Formula & Symmetry & Case & Functional & Result & measured \\
\hline
C2H6N10S2 & P-1 & - & HSE06+D3(BJ) & calculated direct band gap 3.476 eV & - \\
4H-ZnS & P63mc & - & DD-PBE0 & calculated direct band gap 3.357 eV; median optical transition energy 7.487 eV & band gap = 3.85 eV (4H) \\
monoclinic aluminium niobate & - & under uniaxial strain of +0.75% in the [010] direction & evGW0@PBEsol & calculated direct band gap 6.439 eV & - \\
PbGeSeO6 & P312 & - & DFT (PBEsol) & calculated direct band gap 1.997 eV & - \\